Simulation summary

Formula  Symmetry  System  experiment  Theory  Result
Na<sub>2</sub>BeSiSe<sub>4</sub>  Pc, no. 7  -  -  r2SCAN meta-GGA  calculated direct gap E<sub>g</sub>^dir 3.34 eV
Te<sub>2</sub>SO<sub>7</sub>  Pmn2<sub>1</sub>, no. 31  -  -  HSE06 hybrid DFT  calculated direct gap E<sub>g</sub>^dir 4.98 eV
BaPb<sub>26</sub>Se<sub>27</sub>  Fm-3m, no. 225  -  -  HSEsol  mass density 8.24 g/cm^3; signed distance to the hull of all other phases (positive above) 0 meV atom⁻¹
silicon ditelluride  I4<sub>1</sub>/acd, no. 142  non-spin-polarized  -  r²SCAN+rVV10  calculated E<sub>g</sub> 1.2 eV
Pr<sub>2</sub>NiO<sub>4</sub>  Cmce, no. 64  -  -  r²SCAN+U  mass density 7.19 g/cm^3; signed distance to the hull of all other phases (positive above) 11 meV atom⁻¹
NiTi(PO<sub>4</sub>)<sub>2</sub>  R3, no. 146  -  -  r²SCAN+U  atomic volume 12 Å3/atom
Hf8N5  P-4m2  -  -  r2SCAN meta-GGA  modulus of rigidity 92 GPa; E-modulus 242 GPa
LiHg2InTe4  I-42m  -  -  r²SCAN+rVV10  mass density 6.37 g/cm^3; signed distance to the hull of all other phases (positive above) 4 meV atom⁻¹; energy of cohesion 2.40 eV per atom
Sr<sub>2</sub>Mg<sub>4</sub>SbAs<sub>3</sub>  P-3m1, no. 164  -  -  HSE06 hybrid DFT  calculated E<sub>g</sub> 1.6 eV
Ba3GaN3  P21/c  -  -  HSE06 hybrid DFT  calculated E<sub>g</sub> 2.4 eV
ReGe2  C2/m  -  ReGe2 (phase not stated): formation enthalpy -8.37 kJ/mol (vapor-tension measurements)  r2SCAN meta-GGA  formation energy 0.0 eV per atom
BaCu2GeSe2S2  Ama2  -  -  r2SCAN meta-GGA  atomic volume 24 Å3/atom
Sr<sub>2</sub>HfTiO<sub>6</sub>  P2<sub>1</sub>/c, no. 14  -  -  r²SCAN+U  mass density 6.45 g/cm^3; signed distance to the hull of all other phases (positive above) 10 meV atom⁻¹
Nb<sub>3</sub>I<sub>6</sub>F  Cmce, no. 64  -  -  r²SCAN+rVV10  atomic volume 34 Å3/atom
Nb<sub>4</sub>O<sub>5</sub>  P4<sub>2</sub>/nmc, no. 137  -  -  r²SCAN+rVV10  mass density 7.07 g/cm^3; signed distance to the hull of all other phases (positive above) -4 meV atom⁻¹; energy of cohesion 7.05 eV per atom
CoCu<sub>3</sub>Be<sub>8</sub>  R3m, no. 160  (01-12)-oriented surface  -  r2SCAN meta-GGA  E<sub>surf</sub> 2.4 J m⁻²